Computed values

Task: estimate the r²SCAN+U result for LiGa₂CrF₆ (space group Fm3̄m, #225).
Answer: D_calc 4.11 g/cm³ and energy relative to competing phases 168 meV per atom

Task: estimate the r²SCAN+rVV10 result for CaSiBr (space group P6₃/mmc, #194).
Answer: D_calc 3.16 g/cm³, cohesive energy (E_coh) 4.11 eV per atom and electronic DOS g(EF) 0.23 per eV per atom

Q: What does r²SCAN give for NaAlSi (space group P4/nmm, #129)?
A: The Drude plasma frequency calculated with r2SCAN is 1.62 eV, the r2SCAN electron-phonon resistivity at 77 K in the Ziman approximation is 18.19 uOhm cm, the phonon-limited temperature coefficient of resistivity α (r2SCAN, 300 K) is 0.38 % per K, the τ_Drude (300 K, r2SCAN) is 13.4 fs, the r2SCAN electrical resistivity anisotropy ratio (max/min) is 31.10 and the minimum over directions of the r2SCAN phonon-limited resistivity ρ at room temperature is 94.64 uOhm cm.

Q: What does GGA-PBE give for Ba₂YAuPb₂ (space group P4̄m2, #115)?
A: The ΔEf is -0.6 eV per atom.

Task: estimate the r²SCAN result for ErTa4C5 (space group R-3m).
Answer: volume 12 Å^3/atom

Q: What does r²SCAN+rVV10 give for monoclinic sodium antimony disulfide?
A: The D_calc is 3.67 g/cm³, the energy relative to competing phases is -59 meV per atom and the cohesive energy (E_coh) is 3.33 eV per atom.
When NaSbS2 (β, NaCl type, high-temperature modification, Fm-3m) is measured, the density is 3.54 g/cm³ (directly measured, not X-ray density).

Task: estimate the r²SCAN result for TaO(PO₄) (tantalum oxyphosphate) (space group Imm2, #44).
Answer: ΔEf -2.8 eV per atom

Task: estimate the r²SCAN result for AgAuAl2Te4 (space group I-4).
Answer: D_calc 5.95 g/cm³, energy relative to competing phases 24 meV per atom and cohesive energy (E_coh) 3.21 eV per atom

Task: estimate the r²SCAN result for Sc2PdAu (space group Fm-3m).
Answer: ΔEf -0.9 eV per atom

Task: estimate the the Bethe-Salpeter equation (on r²SCAN's bands) result for ZrOSCl₆ (space group P1̄, #2).
Answer: BSE binding energy of the lowest singlet exciton 1.534 eV, E(first bright exciton) − E(S1) 71 meV, total oscillator strength f_tot of the first bright exciton 0.37 per nm³, oscillator strength of the first bright exciton along its strongest polarization direction 1.1 per nm³ and exciton singlet–triplet splitting 899.8 meV

Q: What does HSE give for Ba2PbO3 (space group P-1)?
A: The calculated energy gap is 2.9 eV.

Task: estimate the r²SCAN result for RbSbBr₂F₂ (space group P2₁/m, #11).
Answer: volume 28 Å^3/atom

Task: estimate the r²SCAN result for Na₄Tl₁₅Te₂₀ (space group I4, #79).
Answer: D_calc 7.16 g/cm³, energy relative to competing phases 61 meV per atom, cohesive energy (E_coh) 2.42 eV per atom and electronic DOS g(EF) 0.28 per eV per atom

Task: estimate the r²SCAN+rVV10 result for Ba₇In₂SbN₂ (space group Cmmm, #65).
Answer: photon-energy span of the hyperbolic band 0.00 eV, metric chroma (C*) 2, CIE 1976 lightness (L*) 72, CIELAB red–green component -2, CIELAB yellow-blue coordinate b* 1 and minimum plasma energy over polarizations 0.49 eV

Task: estimate the r²SCAN+rVV10 result for Li2ZrO3 (space group C2/m).
Answer: ΔEf -3.0 eV per atom
In experiments on Li2ZrO3 (C2/c), the formation enthalpy is -1760.2 kJ/mol (298.15 K).

Task: estimate the r²SCAN result for InSn₂F₅ (space group P1̄, #2).
Answer: ΔEf -2.2 eV per atom

Task: estimate the r²SCAN result for Sr(ClO2)(IO3) (space group Cm).
Answer: D_calc 3.93 g/cm³, energy relative to competing phases 198 meV per atom and cohesive energy (E_coh) 3.30 eV per atom

Q: What does r²SCAN give for Hf₂V₂AlC₂N (space group P6₃/mmc, #194)?
A: The charge-current spin polarization Pj (majority spin positive) is 0.0 %, the lowest intraband plasma frequency over all polarization directions is 1.13 eV, the largest principal plasma frequency is 1.36 eV, the ρλ figure of merit is 56.0 10⁻¹⁶ Ω m², the best-axis resistivity scaling figure of merit ρ0 × λ is 49.9 10⁻¹⁶ Ω m² and the resistivity × electron MFP, worst axis is 74.4 10⁻¹⁶ Ω m².

Task: estimate the r²SCAN+rVV10 result for Hf₂In₃C (space group P3̄m1, #164).
Answer: volume 20 Å^3/atom

Q: What does GGA-PBEsol give for NaBiTe₂O₈ (space group C2, #5)?
A: The D_calc is 6.36 g/cm³.

Task: estimate the phonons alone in PBEsol, at 300 K result for HfAuZn (space group P63/mmc).
Answer: electron MFP at room temperature 5.2 nm

Task: estimate the GGA-PBEsol result for CaRuGe (space group P4/nmm).
Answer: phonon-limited electrical resistivity at room temperature in the lowest-resistivity direction 40.04 uOhm cm, maximum-to-minimum directional resistivity ratio 4.82, phonon-limited electrical resistivity at 77 K from the Ziman formula 8.79 uOhm cm, phonon-limited TCR at room temperature 0.36 % per K, Drude relaxation time at room temperature 18.4 fs and unscreened plasma energy ħω_p calculated with the PBEsol functional 2.21 eV

Q: What does r²SCAN with spin-orbit coupling give for Bi₂CdTe₄ (space group R3̄m, #166)?
A: The E_inv (r2SCAN, negative for inverted bands) is -0.11 eV.

Q: What does GGA-PBEsol give for Li₃Ge (space group Fm3̄m, #225)?
A: The magnetic moment is 0.0 Bohr magnetons per atom.